Calculated properties

NbGe (210) surface (Pnma); DFT (r2SCAN); work function φ 4.24 eV
Sr4Sn3O10 (I4/mmm), (001) surface; DFT (r2SCAN); surface formation energy 0.86 J m⁻²
Ca4Ti3SnSi4O20 (P-1); DFT (r2SCAN); magnetization M 0.00 μB/atom
La3GaSe6 (Cmc2_1); DFT (r2SCAN); ρ_calc 5.37 g cm⁻³; signed distance to the hull of all other phases (positive above) 2 meV/atom; cohesive energy Ec 4.92 eV atom⁻¹
Sr15ZnIn16O40 (P1); r²SCANh; theoretical electronic band gap Eg with SOC included 2.09 eV; ρ_calc 5.80 g cm⁻³; signed distance to the hull of all other phases (positive above) 68 meV/atom
Sc6Rh5 (I4/mmm); DFT (r2SCAN) (remark: the magnetic order is undecided); magnetization M 0.13 μB/atom
SbTe16Se7O56 (Cm); HSE06+D3; theoretical band gap Eg 0.00 eV
Er2PdAl3 (R-3m); DFT (r2SCAN); enthalpy of formation -0.75 eV atom⁻¹